Simulation summary

r2SCAN+rVV10 run on orthorhombic La2AuAlTe5 (space group Cmc21, #36) finished: E_form = -1.17 eV/atom
r2SCAN+U+rVV10 run on MgV6O5F19 (space group P1) finished: E_form = -2.85 eV/atom
r²SCAN run on monoclinic Nb2CuP (space group P21/m, #11) finished: E_form = -0.63 eV/atom
r²SCAN run on tetragonal MgPt6In (space group P4/mmm, #123) finished: E_form = -0.53 eV/atom
r2SCAN+U run on tetragonal Zn2Fe7O12 (space group I41/amd, #141) finished: E_form = -1.68 eV/atom
r2SCAN+rVV10 run on AuInS2 (space group I-42m) finished: E_form = -0.45 eV/atom
r2SCAN+rVV10 run on triclinic C15H15NO6S (space group P-1, #2) finished: E_form = -0.31 eV/atom
r2SCAN+rVV10 run on orthorhombic K2PdSe2 (space group Immm, #71) finished: E_form = -1.05 eV/atom